| Formula | System | Functional | Remark | Segregation energy from its most stable form, off the lattice sites beside an empty Co site, in bulk CoSi2 (negative if bound) (most stable site) [eV] |
|---|---|---|---|---|
| W substituting for Co at the coincidence interface of Si-terminated CoSi2(111) with Ta-terminated WC-type TaN(0001) | one solute atom per 0.86 nm², matched at 7:12 surface cells, rotated by 10.9°, TaN strained by -2.2% and -2.2% | r2SCAN | not checked against measurements; an idealized interface, with no sites tried inside the TaN | -1.73 |